Q: What does r2SCAN give for a Mg dopant on an In site (6-fold site) in Pt2In3 [P-3m1, No. 164] (substituted fraction x = 1/18) (remark: doubtful)?
A: The substitution energy E_sub is -0.77 eV.

Q: What does PBEsol give for a Mn dopant on a Cr site in RbCdCrCl6 [P312, No. 149] (substituted fraction x = 1/6)?
A: The substitution energy E_sub is 0.73 eV.

Task: estimate the HSE06 result for a Zn dopant on a Co site in Co2HfSi2 [I4/mmm, No. 139] (substituted fraction x = 1/10).
Answer: substitution energy E_sub 1.72 eV

Q: What does LDA give for an In dopant on a Cd site (site 4 of 7) in Cd7SSe2Te4 [Cm, No. 8] (substituted fraction x = 1/14) (remark: doubtful: it includes the strain energy of another functional's geometry)?
A: The substitution energy E_sub is 0.58 eV.